Simulation summary

Compound & Symmetry & Method & Electronic DOS in a window of about ±0.2 eV centered on the Fermi energy [states/eV per atom] \\
\hline
tetragonal Ti₅MoSi₂ & P4̄m2, tetragonal & optB86b-vdW & 1.424 \\